Simulation summary

Compound & Symmetry & System & Method & Remark & Result \\
\hline
CoAlCl$_{6}$ & C2 & - & r2SCAN+rVV10 & doubtful & hole mass (harmonic mean over directions) 3.807 m_e \\
Mg4CdHgSe6 & P1 & - & DFT (PBEsol) & doubtful & hole mass (harmonic mean over directions) 0.376 m_e \\
CuCd$_{2}$AlS$_{4}$ & I$\bar{4}$ & - & DFT (PBEsol) & - & hole mass (harmonic mean over directions) 0.448 m_e; shear modulus (Hill average) 24.71 GPa; Young's modulus (Hill average) 66.72 GPa; elastic constant C11 95.95 GPa; elastic constant C12 65.09 GPa; elastic constant C13 63.85 GPa \\
Li$_{3}$AlGa$_{2}$S$_{6}$ & Cm & - & DFT (PBEsol) & doubtful & hole mass (harmonic mean over directions) 0.588 m_e \\
Al$_{3}$In$_{2}$GaP$_{4}$As$_{2}$ & Cm & - & DFT (PBEsol) & - & hole mass (harmonic mean over directions) 0.223 m_e; energy of mixing from In5GaP4As2 and Al5GaP4As2 in the Cm structure 9.334 meV/atom \\
Zn$_{2}$SiO$_{4}$ & I$\bar{4}$2m & - & r2SCAN meta-GGA & - & hole mass (harmonic mean over directions) 1.768 m_e \\
ZrGeO4 & P21/c & - & r2SCAN meta-GGA & - & hole mass (harmonic mean over directions) 1.929 m_e \\
Li2TeI6 & R-3 & sheet, 2 layers & rVV10 & - & hole mass (harmonic mean over directions) 0.644 m_e \\
Bi$_{4}$SeS$_{3}$Cl$_{4}$ & Pm & - & r2SCAN+D3(BJ) & - & hole mass (harmonic mean over directions) 0.869 m_e \\
Cd$_{6}$Te$_{4}$SSe & Cm & - & r2SCAN meta-GGA & - & hole mass (harmonic mean over directions) 0.262 m_e; energy of mixing from Cd6S5Se and Cd6Te5Se in the Cm structure 11.60 meV/atom \\
BaSr$_{5}$O$_{6}$ & C2/m & - & r2SCAN-L & doubtful & hole mass (harmonic mean over directions) 1.231 m_e \\
Ba$_{2}$GeNAs & P2$_{1}$/m & - & r2SCAN+SOC & doubtful: the gap is so narrow that the bands may be inverted & hole mass (harmonic mean over directions) 0.966 m_e \\